First-principles data

At the r2SCAN level, Mo4MgGeC2 in P-6m2 shows a volume of 13.8 Å³/atom.
According to r2SCAN+D3(BJ), cubic Be$_2$RuH$_6$ in Fm-3m has a volume of 6.0 Å³/atom.
At the HISS level, tetragonal Ta$_2$NbSn$_2$ in P4/mbm shows a volume of 19.3 Å³/atom.
According to PET-OMat-S (machine-learned potential), cubic InNiSb in F-43m has a volume of 20.6 Å³/atom.
At the HISS level, orthorhombic Mg$_4$MnSe$_2$Te$_3$ in Imm2 (remark: not the ground state) shows a volume of 30.3 Å³/atom.
According to MACE-MPA-0 (machine-learned potential), monoclinic Lu$_2$Hf$_2$O$_7$ in C2/m has a volume of 15.8 Å³/atom.
At the r2SCAN-L level, tetragonal PtRhB$_2$ in I-4m2 (at 4.5 GPa) shows a volume of 13.2 Å³/atom.
At the HSE06 level, rhombohedral InGa$_4$As$_3$Sb$_2$ in R3m shows a volume of 26.4 Å³/atom.
According to r2SCAN, BrI2LiNa2 in No. 63 has a volume of 29.4 Å³/atom.
According to PBEsol, cubic YScCuIn in F-43m has a volume of 21.3 Å³/atom.
At the LDA level, HfIr2Ga in I4/mmm shows a volume of 15.1 Å³/atom.
At the r2SCAN level, rhombohedral ScBiS$_3$ in R3c (+0.8% uniaxial strain along [1-100]) shows a volume of 24.1 Å³/atom.
At the r2SCAN level, Cs4AuCl3 in Pm-3m shows a volume of 44.1 Å³/atom.
According to HISS, trigonal Ti$_5$MoC$_3$N$_3$ in P3m1 has a volume of 9.6 Å³/atom.
According to SCAN+rVV10, tetragonal ordered HgS$_{0.5}$Se$_{0.5}$ in P-4m2 has a volume of 27.1 Å³/atom.
At the BLYP level, rhombohedral CsBiS$_2$ in R-3m shows a volume of 33.3 Å³/atom.
According to HSE06, orthorhombic Hf$_2$B$_3$C in Imm2 has a volume of 9.6 Å³/atom.
According to HISS+SOC, rhombohedral ordered HgS$_{0.8}$Te$_{0.2}$ in R3m has a volume of 26.8 Å³/atom.
According to LDA, Hg$_{4}$Mg$_{2}$SSe$_{4}$Te in C2/m, no. 12 (remark: doubtful: the cell isn't fully relaxed) has a volume of 22.2 Å³/atom.
At the PBEsol level, monoclinic Rb$_2$Cd$_2$SSe$_2$ in C2/m shows a volume of 30.6 Å³/atom.
At the AM05+U level, rhombohedral MgZn$_3$S$_2$Se$_2$ in R3m shows a volume of 21.4 Å³/atom.
According to r2SCAN, triclinic Ga$_6$N$_2$P$_2$SbAs in P1 has a volume of 18.4 Å³/atom.
According to LDA, orthorhombic Ir$_2$PdZn$_3$ in Cmmm has a volume of 13.1 Å³/atom.
According to rVV10, ZrVS3Se in P3m1 has a volume of 21.4 Å³/atom.
At the SCAN+rVV10 level, rhombohedral Ga$_2$SnGeSe$_2$ in R3m shows a volume of 26.2 Å³/atom.
According to WC, tetragonal Mo$_3$Ru$_2$Cu$_3$ in P-4m2 has a volume of 13.6 Å³/atom.
At the r2SCAN+rVV10 level, rhombohedral B$_3$N$_2$As in R32 shows a volume of 13.2 Å³/atom.
According to r2SCAN+D3(BJ), monoclinic BiSb$_3$Te$_6$ in Cm has a volume of 33.7 Å³/atom.
According to N12-SX, rhombohedral CaAl$_2$Bi$_2$ in R-3m has a volume of 29.8 Å³/atom.
According to PBEsol, CdHg2ZnS4 in P3m1 has a volume of 23.6 Å³/atom.
At the r2SCAN+D3(BJ) level, orthorhombic CsLi$_2$Sb in Pmmn shows a volume of 31.0 Å³/atom.
According to r2SCAN, Cs4Bi3SbN4 in Cm has a volume of 37.7 Å³/atom.